First-principles data

1. AgPbBiSe3 [P2_1/m]: r²SCAN+rVV10 n(Ag 4d) per atom summed over filled states 9.8, mean energy of the filled silver 4d states measured from the valence band edge -3.79 eV, n(Pb 6s) per atom summed over filled states 2.0, mean energy of the filled lead 6s states measured from the valence band edge -7.52 eV, n(Pb 6p) per atom summed over filled states 1.6, n(Bi 6s) per atom summed over filled states 2.0
2. Y4Fe3IrSi4 [P-4m2]: r²SCAN n(Y 4d) per atom summed over filled states 2.2, DOS-weighted average of E − EF over occupied Y 4d states -2.24 eV, n(Fe 3d) per atom summed over filled states 6.9, DOS-weighted average of E − EF over occupied Fe 3d states -2.22 eV, n(Ir 5d) per atom summed over filled states 8.1, DOS-weighted average of E − EF over occupied Ir 5d states -3.72 eV
3. RuZnSb6 [C2/m]: r²SCAN+rVV10 n(Sb 5p) per atom summed over filled states 3.3, DOS-weighted average of E − EF over occupied Sb 5p states -3.12 eV
4. AuGeSi [Pmm2]: r²SCAN n(Si 3p) per atom summed over filled states 2.8, DOS-weighted average of E − EF over occupied Si 3p states -3.55 eV
5. La6Ga2Bi [Immm]: r²SCAN n(La 5d) per atom summed over filled states 2.1, DOS-weighted average of E − EF over occupied La 5d states -1.19 eV, n(La 4f) per atom summed over filled states 0.1, DOS-weighted average of E − EF over occupied La 4f states -0.86 eV, n(Ga 4s) per atom summed over filled states 1.1, DOS-weighted average of E − EF over occupied Ga 4s states -5.77 eV
6. Ru2SbTe3 [Pm]: r²SCAN n(Te 5s) per atom summed over filled states 1.8, DOS-weighted average of E − EF over occupied Te 5s states -11.87 eV, n(Te 5p) per atom summed over filled states 4.0, DOS-weighted average of E − EF over occupied Te 5p states -3.72 eV
7. MgZr2In2 [P4/mbm]: r²SCAN n(Zr 4d) per atom summed over filled states 3.2, DOS-weighted average of E − EF over occupied Zr 4d states -1.54 eV, n(In 5s) per atom summed over filled states 1.2, DOS-weighted average of E − EF over occupied In 5s states -6.18 eV, n(In 5p) per atom summed over filled states 2.7, DOS-weighted average of E − EF over occupied In 5p states -2.42 eV
8. LaCu2GaAl [P4/nmm]: r²SCAN n(Ga 4s) per atom summed over filled states 1.2, DOS-weighted average of E − EF over occupied Ga 4s states -6.19 eV, n(Ga 4p) per atom summed over filled states 2.3, DOS-weighted average of E − EF over occupied Ga 4p states -2.76 eV, n(Al 3p) per atom summed over filled states 2.5, DOS-weighted average of E − EF over occupied Al 3p states -2.23 eV